La-substituted wurtzite Ga0.75Sc0.25N (8.33% cation-site substitution), no applied stress, one SQS realization with cell contents Ga32Sc12La4N48
functional: HSE
remark: not checked against measurements
a lattice parameter: 3.346 Å
unit-cell parameter c: 5.258 Å

MoO2Br(ads) on Mo(111)
functional: RPBE//rev-vdW-DF2
remark: the same calculation in rev-vdW-DF2 missed its lab check
adsorption energy E_ads (negative = bound): -5.38 eV
formation energy (reference phases: Mo(s), HBr(g), H2O(g), H2(g)): -4.14 eV